| crystal | space group | method | remark | result | expt. |
|---|---|---|---|---|---|
| TaMnIrNi | Pmmm | LDA | doubtful: it includes the strain energy of another functional's geometry | E$_{form}$ -0.32 eV per atom | - |
| powellite (calcium molybdate) | - | r²SCAN+D3(BJ)-ATM | - | mean high-frequency relative permittivity 3.775; n$_{∞}$ (orientational average) 1.943; double refraction (n$_{e}$ − n$_{o}$) 0.004 | refractive index 1.974 (powellite, tetragonal, at 589 nm), size of the birefringence 0.011 (powellite, at 589 nm) |